DFT results

Mg1 Ni2 Sc3 (space group No. 123), (101)-oriented surface, 9.1 Å film
functional: HSE06
N(E) within ~0.2 eV of E$_{F}$: 0.606 states/eV per atom

Ca1 Ge2 P2 (space group No. 166), atomically thin sheet, 2 layers
functional: r2SCAN
N(E) within ~0.2 eV of E$_{F}$: 0.073 states/eV per atom